Calculated properties

We ran ωB97M-V/SMD//B3LYP-D4 on the second intermediate in the aqueous cleavage of the Si-O bond of Si(OH)2-O in the ring Si(OH)2O(SiH2O)3 (a cluster model of SiO2) by two HF (3 further explicit waters, etchant at 1 mol/L, its parts already together, associative path; at this point: adduct) and found that its Si-O Wiberg bond order (bond to the leaving group) is 0.69, its IAO charge on the central Si atom is 1.91 e, its IAO charge on the leaving O is -1.01 e and its Wiberg bond order of the new Si–F bond is 0.49.
We ran ωB97M-V/SMD//B3LYP-D4 on the fourth TS on the aqueous pathway for HF₂⁻-induced Si–O bond cleavage in the SiF₃–OSi(OH)₃ cluster representing SiO₂ (1 further explicit water, etchant at 1 mol/L, associative path; at this point: Si-O breaks) and found that its Si-O Wiberg bond order (bond to the leaving group) is 0.04, its IAO charge on the central Si atom is 2.08 e and its IAO charge on the leaving O is -0.93 e.
We ran ωB97M-V/SMD//B3LYP-D4 on the intermediate state in Si-O bond cleavage by HF(aq) in SiO₂ modeled as the cluster Si(OH)₂F-OSi(OH)₃ (no further explicit waters, etchant at 1 mol/L, associative path; at this point: adduct) and found that its Si-O Wiberg bond order (bond to the leaving group) is 0.69, its IAO charge on the central Si atom is 2.01 e and its IAO charge on the leaving O is -1.03 e.
We ran ωB97M-V/SMD//B3LYP-D4 on the third transition state in the aqueous cleavage of the Si-O bond of SiF3-OSi(OH)3 (a cluster model of SiO2) by water (helped by acetic acid) (3 further explicit waters, etchant at 1 mol/L, associative path; at this point: 2 H transfers) and found that its Si-O Wiberg bond order (bond to the leaving group) is 0.43, its IAO charge on the central Si atom is 1.97 e and its IAO charge on the leaving O is -0.89 e.
When the first intermediate in the aqueous cleavage of the Si-O bond of SiF-O at a corner of the cube Si8O12, whose other corners bear H (a cluster model of SiO2) by HF2⁻ (3 further explicit waters, etchant at 1 mol/L, associative path; at this point: adduct) is calculated with ωB97M-V/SMD//B3LYP-D4, the Si-O Wiberg bond order (bond to the leaving group) is 0.54, the IAO charge on the central Si atom is 1.95 e and the IAO charge on the leaving O is -1.01 e.